{"formula": "MgCd2Se2Te", "sg": "P3m1, trigonal", "xc": "DFT (PBEsol)", "average electron effective mass [m₀]": 0.08}
{"formula": "Ga4Se3S", "sg": "Cm", "case": "+2.25% shear strain between [010] and [100]", "xc": "rev-vdW-DF2", "average electron effective mass [m₀]": 0.12}